DFT results

According to r2SCAN, Y<sub>4</sub>AuTeS<sub>2</sub> (#10) has a reflectance (450 nm) of 29 %, a reflectance (550 nm) of 39 %, a reflectance (633 nm) of 50 % and a reflectance (650 nm) of 53 %.

According to r2SCAN, CdZn3Se4 (P-43m) has a gap slope with pressure of 59.7 meV/GPa, a computed gap slope with log volume of -3.66 eV, a computed least direct gap slope with log volume of -3.66 eV and a hydrostatic bulk modulus of 61.3 GPa.

According to r2SCAN, Sr<sub>2</sub>MgAu<sub>4</sub>Ge<sub>3</sub> (#115) has a field gradient Vzz (Sr) of 1.96 ×10²¹ V/m², a field gradient's asymmetry (Sr) of 0.41, a quadrupole coupling size (Sr) of 14.4 MHz, a highest NQR line (Sr) of 2.38 MHz, a field gradient Vzz (Mg) of 0.20 ×10²¹ V/m² and a field gradient's asymmetry (Mg) of 0.00.

At the r2SCAN+U level, Ca2FeTaO6 (P21/c) shows a log moment slope with log volume of 0.04 and a hydrostatic bulk modulus of 177 GPa.

According to r2SCAN, Zr<sub>2</sub>FeP (#38) has an electrons per atom (filled shells, Zr 4d) of 3.2, a band centre from the Fermi level (filled shells, Zr 4d) of -2.28 eV, an electrons per atom (filled shells, Fe 3d) of 6.8, a band centre from the Fermi level (filled shells, Fe 3d) of -2.32 eV, an electrons per atom (filled shells, P 3p) of 3.8 and a band centre from the Fermi level (filled shells, P 3p) of -4.43 eV.

At the r2SCAN level, Ca<sub>3</sub>PtGa<sub>3</sub> (#12) shows an energy of formation of -0.7 eV per atom.

At the r2SCAN level, Cu<sub>4</sub>Au<sub>4</sub>In (#87) shows an absorption of a small sphere in water (400 to 700 nm) of 23 μm²/μm³ and an absorption of a small sphere in water (700 to 1350 nm) of 1.7 μm²/μm³.

At the r2SCAN level, BaCuAlP<sub>2</sub> (#67) shows a field gradient Vzz (P) of -1.67 ×10²¹ V/m² and a field gradient's asymmetry (P) of 0.56.